Simulation summary

r2SCAN gives an orthorhombic YbNiSn(1 0 1) slab (Pnma, No. 62) (remark: on (101), nearest to Ni) a r2SCAN dissociative adsorption energy of CH4 (adjacent fragments) of -0.12 eV.

r2SCAN predicts that an orthorhombic TbNiGe(1 0 1) slab (Pnma, No. 62) (remark: on (101), nearest to Ni and Tb) has a r2SCAN dissociative adsorption energy of CH4 (adjacent fragments) of 0.18 eV.